Calculated properties

Crystal; Symmetry; Method; Remark; Result
monoclinic Cl6 K3 Na1 Tl2; No. 12; r2SCAN+rVV10; -; "hole effective mass at 8° from the a axis 3.2 mₑ; hole effective mass along the b axis 5.5 mₑ; hole mass 8° off the ab-plane normal 12 mₑ"
rhombohedral Co10 Fe1 Ge5 Mn4; No. 166; r²SCAN; -; local magnetic moment on Fe 3.01 Bohr magnetons
hexagonal F10 Gd3 Rb1; No. 186; r²SCAN; -; valence-band hole effective mass within the ab plane 25 mₑ
tetragonal O1 Sc2 Y1 Zn1; No. 123; r²SCAN; -; "CIE 1976 lightness 79; CIELAB a* 1; CIE b* 2; C*ab 2"
HfAgAu2; Pmmn; r²SCAN; metallic, and in good metals electrons carry most of the heat; "bulk/shear modulus ratio 3.28; longitudinal sound velocity 3.72 km s⁻¹; vt 1.73 km s⁻¹; average elastic wave velocity vm 1.95 km s⁻¹; Debye characteristic temperature 222 K; minimum lattice thermal conductivity 0.58 W/m·K"
β-ZrMo₂O₈; -; GW (G0W0 from r2SCAN); -; calculated bandgap energy 4.77 eV
orthorhombic Br1 Cr2 I1 Se2; No. 25; r2SCAN+rVV10; -; "Br 4p PDOS per atom integrated over occupied states 5.4; barycentre of the filled part of the Br 4p band referenced to the valence band edge Ev -2.95 eV"
tetragonal Co13 La6 Pb1; No. 140; r²SCAN; -; "partial DOS of La 5d states at EF per eV and La atom 0.48; partial DOS of La 4f states at EF per eV and La atom 0.053; partial DOS of Co 3d states at EF per eV and Co atom 0.59; partial DOS of Pb 6s states at EF per eV and Pb atom 0.013; partial DOS of Pb 6p states at EF per eV and Pb atom 0.20"